Calculated properties

Compound; Symmetry; Theory; N(E) within ~0.2 eV of EF [states/eV per atom]; Mean carrier speed at the Fermi energy [10⁵ m/s]
NbIrCoCu; F-43m, no. 216; vdW-DF-cx; 0.371; 3.154